Simulation summary

formula  space group  functional  imaginary dielectric function ε_2 (interband only) at 3 eV  imaginary dielectric function ε_2 (interband only) at 5 eV
RuRhAl₂  No. 225  r2SCAN  13  5.2